DFT (r2SCAN) run on orthorhombic Ga3AgSr4 (#25) finished: maximum ρλ over the transport axes = 81.4 ×10⁻¹⁶ Ω m²
r2SCAN+rVV10 run on triclinic C36H30O6 (#2) finished: formation energy from the elements = -0.11 eV atom⁻¹
DFT (r2SCAN) run on YAgAu3 (P21/m) finished: interband contribution to ε2 at 0.5 eV = 54, interband contribution to ε2 at 0.75 eV = 53, interband contribution to ε2 at 1 eV = 41, interband contribution to ε2 at 1.25 eV = 30, interband contribution to ε2 at 1.5 eV = 23, interband contribution to ε2 at 2 eV = 14
DFT (r2SCAN) run on NiRh4Ir (C2/c) finished: dNN(Rh–Rh) = 2.63 Å, distance between the nearest nickel and iridium atoms = 2.65 Å, distance between the nearest rhodium and iridium atoms = 2.65 Å
hybrid DFT (HSE06) run on monoclinic Sn2Se3S (#6) finished: computed energy gap = 1.36 eV
DFT (r2SCAN) run on trigonal RhLiNa2H6 (#164) finished: rigidity modulus = 14.3 GPa, modulus of elasticity in tension = 35.0 GPa, Poisson's ratio (μ) = 0.22, calculated density = 2.33 g/cm³, bulk modulus −V(∂P/∂V) = 20.9 GPa, A^U = 3.4
DFT (r2SCAN) run on Ta2GeC (P63/mmc) finished: number of electrons in occupied 2p states per C atom = 3.3, DOS-weighted average of E − EF over occupied C 2p states = -5.21 eV
r2SCAN+rVV10 shifted to the HSE06 gap run on C4H14F4N2Si (P21/c) finished: photon energy hν at the 1 per micron onset of direct absorption = 8.98 eV, computed E_onset − Eg = 0.03 eV, photon energy hν at the 10 per micron onset of direct absorption = 9.94 eV, α_direct at λ = 589 nm = 0.00 per μm, limiting efficiency of a 0.5-micrometre-thick solar cell based on the direct absorption spectrum = 0.0 %